Calculated properties

formula	symmetry	system	functional	remark	result
orthorhombic Fe2GdSrO5	Pmc2_1	-	PBE+U	-	unit-cell edge length a 3.923 Å; b-axis lattice constant 7.810 Å; cell parameter along the c axis 7.900 Å
rhombohedral Al2TiYO6	R3	-	LAK	-	largest atomic spin magnetic moment 0.814 μB
Ru5Si3	Pbam	-	PBE	-	calculated bandgap energy 0.0 eV
orthorhombic TaGa	Cmmm	-	PBE	-	unit-cell edge length a 3.584 Å; b-axis lattice constant 4.423 Å; cell parameter along the c axis 4.227 Å; density 12.42 g/cc; mean nearest-neighbour (NN) spacing 2.771 Å; minimum distance from Ga to its nearest neighbors 2.771 Å
hexagonal CuNi	P-6m2	-	PBE	-	magnetic moment 0.1 μB/atom
Ge9Si	R3m	-2% uniaxial strain along [11-20]	MACE-MPA-0 (machine-learned potential)	-	elastic strain energy 3.418 meV atom⁻¹; uniaxial stress σ (positive in tension) -2.389 GPa
rhombohedral MgGeN2	R3m	-	PET-MAD-S 1.6 (machine-learned potential)	without LO-TO splitting	highest-frequency Γ mode without LO–TO splitting 854 cm-1
tetragonal MoPbO2S	P4/mmm	-	PBE	-	mean density of states in a window of roughly ±0.2 eV centred on EF 0.538 states/eV per atom